Simulation summary

With r2SCAN, we obtain for CaRh2B [P6_222] an E_form of -0.49 eV/atom.
With LDA, we obtain for LiCuNbO4 [C2/c] an E_form of -2.17 eV/atom.
Calculations on CsPbSb [P6_3mc] with r2SCAN+rVV10 yield an E_form of -0.44 eV/atom.
With r2SCAN+U, we obtain for Mn3PtO6 [Cmmm] a maximum local magnetic moment of 4.23 μ_B, a μ_0M of 1.24 T, a magnitude of the spin polarization at the Fermi level of 75 % and a lowest energy among non-FM spin configurations, referenced to FM of 25 meV per magnetic atom.
With r2SCAN+D4, we obtain for C5H3O2N2Cl [P1] a density of 1.79 g/cm3 and an E_hull (compound itself excluded from the hull) of 503 meV atom⁻¹.
With r2SCAN, we obtain for AgSrTeF [P4/nmm] a magnetic moment of 0.00 μB per atom.
Calculations on NbSeCl [R3m] with PBE yield a magnetic moment of 0.00 μB per atom.
With PBEsol, we obtain for Ti3Fe3N [Fd-3m] an atomic volume of 11.5 Å³/atom.
With r2SCAN+U, we obtain for Mn3Al8O18 [R-3] a computed band-gap energy of 1.85 eV.
Calculations on BaTa2Se4 [Pmm2] with r2SCAN+rVV10 yield a computed E_g (direct) of 0.76 eV.
With PBE, we obtain for chalcopyrite AgGaTe2 an E_form of -0.28 eV/atom. Experimentally, it has a formation enthalpy of -140.2 kJ/mol.
With r2SCAN, we obtain for ordered W1.5Mo0.5B [Fmm2] a density of 15.14 g/cm3, an E_hull (compound itself excluded from the hull) of 23 meV atom⁻¹, a cohesive energy of the solid of 7.27 eV/atom and a N(E_F) of 0.57 per eV per atom.